GaNbO4 (space group P1), P1 order with 59% unlike pairs
functional: optB88-vdW
computed VBM–CBM gap: 2.19 eV

Bi4Ge3O12 (space group I4/mmm)
functional: PBEsol+D3(BJ)
computed VBM–CBM gap: 0.66 eV
experimental value: Bi4Ge3O12 (eulytite, I-43d): band gap = 4.1 eV (298 K, approximate value)

Pb$_{2}$ZrSnO$_{6}$ (space group #25)
functional: evGW@r²SCAN
computed VBM–CBM gap: 3.71 eV

Pb$_{4}$SnSe$_{2}$Te$_{3}$ (space group #166), (0001) plane strained biaxially by +2.25%
functional: GW (G₀W₀@r²SCAN)
computed VBM–CBM gap: 0.42 eV

Hf$_{2}$PtGe (space group #11)
functional: AM05
computed VBM–CBM gap: 0.00 eV

ZnPbTi$_{4}$N$_{2}$ (space group #187), (0001) plane strained biaxially by +1.6%
functional: HSE06
computed VBM–CBM gap: 0.00 eV

Zn$_{5}$Sc$_{3}$ (space group #65)
functional: optB88-vdW
computed VBM–CBM gap: 0.00 eV

TiSnPtTe$_{6}$ (space group #8)
functional: HSE06
computed VBM–CBM gap: 0.29 eV

V2MoTe6 (space group C2/m), -0.75% uniaxial strain along [100]
functional: HSE06+D3(BJ)
computed VBM–CBM gap: 0.00 eV

Y$_{3}$IrCuNiAl$_{3}$ (space group #189)
functional: MS-B86bl
computed VBM–CBM gap: 0.00 eV

Cu3VS3Te (space group R3m)
functional: PBEsol+DMFT
computed VBM–CBM gap: 0.83 eV

Fe$_{3}$Cu (space group #63)
functional: PBEsol+DMFT
computed VBM–CBM gap: 0.00 eV

Ag$_{2}$HgSiSeTe$_{3}$ (space group #8)
functional: TASK
computed VBM–CBM gap: 0.77 eV

Cd$_{8}$S$_{6}$TeSe (space group #6), fixed Hg$_{8}$S$_{6}$TeSe cell
functional: HSE06
computed VBM–CBM gap: 1.80 eV

L10 CoPt (space group #123)
functional: HSE06
computed VBM–CBM gap: 0.00 eV
experimental value: CoPt (phase not stated): band gap = 0 eV (metallic, no gap)

Ti$_{3}$Co$_{5}$Al$_{2}$ (space group #123), (001) plane strained biaxially by +2.4%
functional: WC
computed VBM–CBM gap: 0.00 eV